- HfZrO4 (P-4m2, no. 115), -0.8% uniaxial strain parallel to [110]: GW (G0W0 from PBE) calculated energy gap 5.90 eV
- Al3P2As (Cc, no. 9): HSE06@PBE calculated Eg^dir 2.397 eV
- CaHgOS (P6_3mc, no. 186): GGA-PBEsol mean atomic volume 19.4 Å^3/atom
- MgZnO2 (Cm, no. 8), -1.2% uniaxial strain parallel to [010]: rigid-ion Morse (force field) mean atomic volume 11.8 Å^3/atom